{"compound": "Pr₂NiGa₁₂(101) slab", "space_group": "P4/nbm, No. 125", "system": "NM calculation", "method": "r²SCAN", "surface energy σ [J/m²]": 0.9}
{"compound": "Ca₂Rh₃Ge₅(101) slab", "space_group": "Ibam, No. 72", "method": "r²SCAN", "surface energy σ [J/m²]": 1.0}
{"compound": "La₃MgBi₅(112̄0) slab", "space_group": "P6₃/mcm, No. 193", "method": "PBEsol", "surface energy σ [J/m²]": 0.7}
{"compound": "Pd₃Te(310) slab", "space_group": "I4̄, No. 82", "method": "r²SCAN", "remark": "perhaps lowered by a distortion", "surface energy σ [J/m²]": 0.7}
{"compound": "CuMg₁₄AlO₁₆(010) slab", "space_group": "Pmmm, No. 47", "method": "r²SCAN", "surface energy σ [J/m²]": 1.0}
{"compound": "Y₁₂Ag₅In(001) slab", "space_group": "Immm, No. 71", "method": "r²SCAN", "surface energy σ [J/m²]": 1.1}
{"compound": "Fe6CoAl", "space_group": "P4/mmm", "system": "(100) surface", "method": "r²SCAN", "surface energy σ [J/m²]": 2.4}
{"compound": "Sc2Ni3Ir", "space_group": "R-3m", "system": "(01-12) surface, no spin", "method": "r²SCAN", "surface energy σ [J/m²]": 2.1}
{"compound": "Tc₃Fe₉Co(021̄) slab", "space_group": "P1, No. 1", "method": "r²SCAN", "surface energy σ [J/m²]": 2.6}
{"compound": "PrZr₆Sb₇O₂₄(001) slab", "space_group": "P1, No. 1", "method": "r²SCAN", "surface energy σ [J/m²]": 0.8}
{"compound": "Cr5Si", "space_group": "Cmmm", "system": "(131) surface, no spin", "method": "r²SCAN", "surface energy σ [J/m²]": 3.2}
{"compound": "Mg₃ZnSe₄(110) slab", "space_group": "Pmn2₁, No. 31", "method": "r²SCAN+rVV10", "surface energy σ [J/m²]": 0.6}
{"compound": "Nb₂Co₁₂P₇(123̄1) slab", "space_group": "P6̄, No. 174", "method": "r²SCAN", "surface energy σ [J/m²]": 2.0}
{"compound": "TiWSi(303̄1) slab", "space_group": "P6̄2m, No. 189", "method": "r²SCAN", "surface energy σ [J/m²]": 2.6}
{"compound": "Hf5IrSb2", "space_group": "I4/mcm", "system": "(110) surface", "method": "r²SCAN", "surface energy σ [J/m²]": 1.3}
{"compound": "ZrSi2-type HfGe₂(001) slab", "method": "r²SCAN+rVV10", "surface energy σ [J/m²]": 1.4}
{"compound": "LuNi₄B(202̄1) slab", "space_group": "P6/mmm, No. 191", "system": "NM calculation", "method": "RPBE", "surface energy σ [J/m²]": 1.9}
{"compound": "Sc₅Ge₃(101̄2) slab", "space_group": "P6₃/mcm, No. 193", "method": "PBEsol", "surface energy σ [J/m²]": 1.4}
{"compound": "La₃SiCl₃(310) slab", "space_group": "I4₁32, No. 214", "method": "r²SCAN", "surface energy σ [J/m²]": 0.5}
{"compound": "NaSnP(101̄0) slab", "space_group": "P6₃mc, No. 186", "method": "r²SCAN+rVV10", "surface energy σ [J/m²]": 0.7}
{"compound": "BiTeSe₄(102̄) slab", "space_group": "P2/m, No. 10", "method": "r²SCAN+rVV10", "remark": "perhaps lowered by a distortion", "surface energy σ [J/m²]": 0.2}
{"compound": "BaCu₂SnS₄(101̄2) slab", "space_group": "P3₁21, No. 152", "method": "r²SCAN", "surface energy σ [J/m²]": 0.5}
{"compound": "NbZn(111) slab", "space_group": "Fd3̄m, No. 227", "method": "r²SCAN", "surface energy σ [J/m²]": 1.7}
{"compound": "Ba₃CaO₄(011) slab", "space_group": "Amm2, No. 38", "method": "r²SCAN", "remark": "may be polar", "surface energy σ [J/m²]": 0.5}